{"compound": "NaBiTi2O6 (BNT)", "space_group": "No. 146", "system": "-2.4% (0001) biaxial strain", "method": "DFT-LDA", "CBM effective mass [mₑ]": 1.36}
{"compound": "Cu4P3S4", "space_group": "No. 2", "method": "DFT (PBEsol)", "CBM effective mass [mₑ]": 0.63}
{"compound": "YAlO2S", "space_group": "P4mm", "method": "DFT (PBEsol)", "CBM effective mass [mₑ]": 0.44}
{"compound": "SrLa2S2F4", "space_group": "No. 139", "method": "DFT (PBEsol)", "CBM effective mass [mₑ]": 0.53}
{"compound": "CuFeBr2I2", "space_group": "No. 1", "method": "HSE03", "remark": "doubtful", "CBM effective mass [mₑ]": 6.98}
{"compound": "alpha-strontium monoaluminate", "system": "-1.5% (100) biaxial strain", "method": "r2SCAN meta-GGA", "CBM effective mass [mₑ]": 0.43}
{"compound": "BaHfAsPO8", "space_group": "Cm", "system": "+0.8% biaxial strain in the (100) plane", "method": "HSE06 hybrid DFT", "remark": "doubtful", "CBM effective mass [mₑ]": 0.64}
{"compound": "CuAlS2", "space_group": "R-3m", "method": "mBJ", "CBM effective mass [mₑ]": 0.42, "measured": "CuAlS2 (I-42d): electron mass 0.12 m_e (single crystal, exciton reflectivity analysis)"}
{"compound": "ordered Na2AgI2.5Cl0.5", "space_group": "No. 12", "method": "DFT (PBEsol)", "CBM effective mass [mₑ]": 0.25}
{"compound": "thiourea (thiocarbamide) phase VI", "space_group": "No. 62", "system": "P = 4 GPa", "method": "r²SCAN+D3(BJ)", "CBM effective mass [mₑ]": 1.64}
{"compound": "cubic perovskite lead metastannate", "space_group": "No. 221", "method": "r2SCAN meta-GGA", "CBM effective mass [mₑ]": 0.27}
{"compound": "Mg3WN4", "space_group": "No. 12", "system": "+1% (001) biaxial strain", "method": "DFT (PBEsol)", "CBM effective mass [mₑ]": 1.15}
{"compound": "Na2CO3 (disodium carbonate)", "space_group": "No. 11", "method": "DFT (PBEsol)", "CBM effective mass [mₑ]": 0.60}
{"compound": "BaCaNH", "space_group": "No. 186", "method": "DFT (PBEsol)", "CBM effective mass [mₑ]": 2.75}
{"compound": "RbKLiSb", "space_group": "No. 187", "method": "r2SCAN meta-GGA", "CBM effective mass [mₑ]": 0.19}
{"compound": "C25H23NS", "space_group": "No. 5", "method": "rVV10", "remark": "doubtful", "CBM effective mass [mₑ]": 2.05}
{"compound": "ordered TlCuS0.5Te0.5", "space_group": "No. 38", "method": "MGGAC", "CBM effective mass [mₑ]": 0.25}
{"compound": "ordered Mg0.25Cd0.5Zn0.25Se", "space_group": "No. 111", "method": "GAM", "CBM effective mass [mₑ]": 0.11}
{"compound": "PbCdSnS3", "space_group": "No. 156", "method": "MS0", "CBM effective mass [mₑ]": 0.26}
{"compound": "CsInTlBi", "space_group": "R3m", "system": "on the lattice of CsLiTlBi", "method": "DFT (PBEsol)", "remark": "doubtful: the gap is so narrow that the bands may be inverted", "CBM effective mass [mₑ]": 0.09}
{"compound": "ScPbIO6", "space_group": "No. 149", "method": "HSE06 hybrid DFT", "CBM effective mass [mₑ]": 0.70}
{"compound": "BaMg2Si2O7", "space_group": "No. 15", "system": "ε_[100] = +2%, uniaxial", "method": "r2SCAN meta-GGA", "CBM effective mass [mₑ]": 0.43}
{"compound": "SrTeWO6", "space_group": "No. 143", "system": "cell parameters taken from BaTeWO6", "method": "MS2", "CBM effective mass [mₑ]": 1.79}
{"compound": "Cs2SrSnGeS4", "space_group": "No. 8", "method": "r2SCAN meta-GGA", "CBM effective mass [mₑ]": 0.49}
{"compound": "PbCdF4", "space_group": "No. 123", "system": "P = 15 GPa", "method": "mBEEF", "CBM effective mass [mₑ]": 0.47}
{"compound": "Mn2SiSe4", "space_group": "I-42m", "method": "DFT-LDA", "CBM effective mass [mₑ]": 1.02}
{"compound": "AsS2", "space_group": "No. 12", "system": "ε_[010] = +2%, uniaxial", "method": "optPBE-vdW", "CBM effective mass [mₑ]": 0.58}
{"compound": "CsTlSe", "space_group": "P4/nmm", "method": "HSE06 hybrid DFT", "remark": "doubtful", "CBM effective mass [mₑ]": 0.46}
{"compound": "C6H22Br4N2Sn", "space_group": "No. 2", "system": "P = 2 GPa", "method": "HSE06+D3(BJ)", "CBM effective mass [mₑ]": 0.96}
{"compound": "Cs2K2HgSb2", "space_group": "R-3m", "method": "DFT (PBEsol)", "CBM effective mass [mₑ]": 0.28}
{"compound": "pyrochlore Sc2Si2O7", "space_group": "Fd-3m", "system": "+6.75% shear strain between [001] and [110]", "method": "DFT (PBEsol)", "CBM effective mass [mₑ]": 2.21}
{"compound": "Cd2Al3GaTe8", "space_group": "C2", "system": "on the lattice of Mg2Al3GaTe8", "method": "DFT (PBEsol)", "CBM effective mass [mₑ]": 0.41}